Simulation summary

crystal  system  method  remark  result
Ru(cymene)(tmm) adsorbed on Ru(0001) precovered with 5.0 H per nm²  1.59 nm² cell, cymene: p-cymene, tmm: trimethylenemethane  rev-vdW-DF2  this method missed its lab check on clean surfaces; the search may have missed a lower arrangement of the layer  adsorption energy (negative values indicate binding) -1.64 eV; coverage-induced change in adsorption energy from the clean surface (positive if weaker) 0.16 eV
CHF₃ adsorbed on the bare a-InGaZnO₄ surface (a = amorphous)  coverage 0.86 per nm², intact  r2SCAN+rVV10  not checked against measurements; one small patch, and a learned potential made the glass  E_ads (negative for stable adsorption) -0.75 eV
SiMe3(OEt) adsorbed on bare Mo(110)  coverage 0.89 per nm², intact  r2SCAN+rVV10  this method missed its lab check  E_ads (negative for stable adsorption) -1.13 eV
CH₄ adsorbed on Si(100)-(2×1) with one OH and one H per dimer, all OH on the same side of the row  coverage 0.85 per nm², intact  RPA@PBEsol//r2SCAN+rVV10  not checked against measurements  E_ads (negative for stable adsorption) -0.09 eV
InMe3 adsorbed on Si0.5Ge0.5(100)-(2×1), with one Cl on each dimer atom  coverage 0.82 per nm², intact  HSE06-D3//r2SCAN+rVV10  not checked against measurements; partly dissociated, with a bond stretched by over 18%; one random arrangement of the alloy; at best metastable, as a reacted form is lower in r2SCAN+rVV10; a bond of the surface opens  E_ads (negative for stable adsorption) -0.55 eV
EtSH adsorbed on bare hexagonal La2O3(0001)  coverage 0.83 per nm², intact  ωB97M-V//r2SCAN+rVV10  not checked against measurements; at best metastable, as a reacted form is lower in r2SCAN+rVV10  E_ads (negative for stable adsorption) -0.62 eV
TiI₄ adsorbed on bare TiSi₂(001), Strukturbericht type C54  coverage 0.64 per nm², intact  optB88-vdW  not checked against measurements; partly dissociated, with a bond stretched by over 18%; the thin slab distorts; the surface is metastable, as it has a lower form  E_ads (negative for stable adsorption) -5.12 eV
Si₂Cl₆ on Si-terminated tetragonal MoSi₂(112) with 9.7 preadsorbed O atoms per nm²  1.24 nm² cell  optB88-vdW//rev-vdW-DF2  the same calculation in rev-vdW-DF2 missed its lab check on clean surfaces; the surface itself rearranges; the layer rearranges into a lower form than its reference; the search may have missed a lower arrangement of the layer; may include a further rebuilding of the surface  adsorption energy (negative values indicate binding) -0.89 eV; coverage-induced change in adsorption energy from the clean surface (positive if weaker) -0.16 eV